Task: estimate the r2SCAN+rVV10 result for NbOI2-structured monolayer NbOBr2 (uniform polarization reversal at fixed lattice, s is the path length over all atoms) (remark: not checked against measurements).
Answer: polar displacement of the metals along the metal-oxygen chain axis at s = 0.04 Å 0.10 Å, polar displacement of the metals along the metal-oxygen chain axis at s = 0.08 Å 0.08 Å, polar displacement of the metals along the metal-oxygen chain axis at s = 0.13 Å 0.05 Å, polar displacement of the metals along the metal-oxygen chain axis at s = 0.2 Å 0.01 Å and polar displacement of the metals along the metal-oxygen chain axis at s = 0.25 Å 0.00 Å